Calculated properties

Crystal; System; Method; Remark; Result
La,Ti-codoped polar orthorhombic (Pca2_1) HfO2 with La on 12.5% and Ti on 6.25% of the cation sites and compensating vacancies on 3.12% of the O sites; stress-free, Hf26La4Ti2O62 SQS supercell, one configuration; r²SCAN; the polar phase is strongly distorted; "tr(ε^S)/3 (static, relative) 25.8; εa at fixed strain (static, long axis) 21.7; static dielectric constant along b at fixed strain 27.4; static dielectric constant along the polar c axis at fixed strain 28.4"
polar orthorhombic (Pca21) ZrO2 with Ce on 6.25% of the cation sites; (111) film at +1% biaxial strain, one quasi-random Zr30Ce2O64 cell; LDA; not checked against measurements; "tr(ε^S)/3 (static, relative) 27.0; εzz^S (static, z along the film normal) 26.5; orientationally averaged ε∞ 5.65; εa at fixed strain (static, long axis) 22.9; static dielectric constant along b at fixed strain 29.1; static dielectric constant along the polar c axis at fixed strain 29.1"
P42/nmc Hf0.5Zr0.5O2 containing 6.25 cation% Sc, compensating O vacancies on 1.56% and further uncompensated O vacancies on 1.56% of the O sites; stress-free, Hf15Zr15Sc2O62 SQS supercell, one configuration; LDA; "the same calculation in r2SCAN+rVV10 missed its lab check; linear only in small fields"; "tr(ε^S)/3 (static, relative) 47.9; smallest principal static relative permittivity, strain-clamped 20.9; intermediate principal value of the clamped static dielectric tensor 55.9; largest principal static εr at constant strain 66.9"
magnesium-doped HfO2, monoclinic P21/c polymorph, 3.12% cation-site substitution, 1.56% of O sites vacant as compensation; in-plane cell vectors of the polar phase's (111) plane scaled by +3% biaxial strain, own orientation of lowest energy, one special quasi-random Hf31MgO63 cell; LDA; not checked against measurements; "tr(ε^S)/3 (static, relative) 18.3; out-of-plane static permittivity at fixed strain, long axis about 55° and twofold axis about 55° from the film normal, with the normal inside the obtuse monoclinic angle 18.8; orientationally averaged ε∞ 5.03; smallest principal static relative permittivity, strain-clamped 15.1; intermediate principal value of the clamped static dielectric tensor 19.4; largest principal static εr at constant strain 20.5"
monoclinic (P21/c) HfO2 with Dy on 12.5% of the cation sites and compensating vacancies on 3.12% of the O sites; stress-free, one quasi-random Hf28Dy4O62 cell; r2SCAN+rVV10; -; "tr(ε^S)/3 (static, relative) 17.2; smallest principal static relative permittivity, strain-clamped 14.8; intermediate principal value of the clamped static dielectric tensor 17.6; largest principal static εr at constant strain 19.1"
rutile TiO2; (100) film at -1% biaxial strain, space group Pnnm, the ideal rutile cell's axes, single domain at 0 K and fixed strain; PBEsol; "the same calculation in r2SCAN+rVV10 missed its lab check; its symmetry isn't settled; undoped rutile TiO2 comes out much too soft"; "average static permittivity ⟨εs⟩ 371; static k value in the film thickness direction 366; static dielectric constant along a 366; total (electronic + ionic) dielectric constant along b 238; total (ionic + electronic) dielectric constant in the c direction 510"
monoclinic (P21/c) ZrO2 with Y on 6.25% of the cation sites and compensating vacancies on 1.56% of the O sites, with the dopants filling adjacent cation planes in turn, normal to the polar phase's b axis; stress-free, Zr30Y2O63 cell; LDA; -; "tr(ε^S)/3 (static, relative) 19.2; orientationally averaged ε∞ 5.20; smallest principal static relative permittivity, strain-clamped 15.9; intermediate principal value of the clamped static dielectric tensor 20.1; largest principal static εr at constant strain 21.6"
P42/nmc ZrO2 containing 6.25 cation% La, compensating O vacancies on 1.56% and further uncompensated O vacancies on 3.12% of the O sites; stress-free, Zr30La2O61 SQS supercell, one configuration; r2SCAN+rVV10; this method missed its lab check; "tr(ε^S)/3 (static, relative) 45.9; smallest principal static relative permittivity, strain-clamped 21.2; intermediate principal value of the clamped static dielectric tensor 47.4; largest principal static εr at constant strain 69.0"
P21/c-phase ZrO2 with 12.5% of cation sites Al, 6.25% of cation sites Si and 3.12% of O sites vacant to compensate charge; stress-free, Zr26Al4Si2O62 SQS supercell, one configuration; PBEsol; linear only in small fields; "tr(ε^S)/3 (static, relative) 20.9; smallest principal static relative permittivity, strain-clamped 18.2; intermediate principal value of the clamped static dielectric tensor 20.8; largest principal static εr at constant strain 23.8"
m-phase ZrO2 (P21/c) containing lanthanum at 12.5% and tantalum at 12.5% of all cations; stress-free, Zr24La4Ta4O64 SQS supercell, one configuration; HSE06; -; "tr(ε^S)/3 (static, relative) 23.8; smallest principal static relative permittivity, strain-clamped 18.2; intermediate principal value of the clamped static dielectric tensor 23.3; largest principal static εr at constant strain 30.0"
TiO2 (anatase, 8 f.u. cell, 1 Sn in place of Ti); (001) thin film, -2% in-plane biaxial strain, P-42m, ideal anatase setting with a ≤ b, single domain, clamped cell, 0 K; PBEsol; the same calculation in r2SCAN+rVV10 missed its lab check; "average static permittivity ⟨εs⟩ 33.3; static k value in the film thickness direction 23.8; static dielectric constant along a 38.1; total (electronic + ionic) dielectric constant along b 38.1; total (ionic + electronic) dielectric constant in the c direction 23.8"
P42/nmc ZrO2 containing 3.12 cation% Ca, compensating O vacancies on 1.56% and further uncompensated O vacancies on 3.12% of the O sites; stress-free, Zr31CaO61 SQS supercell, one configuration; HSE06; the same calculation in r2SCAN+rVV10 missed its lab check; "tr(ε^S)/3 (static, relative) 51.6; smallest principal static relative permittivity, strain-clamped 20.2; intermediate principal value of the clamped static dielectric tensor 59.0; largest principal static εr at constant strain 75.4"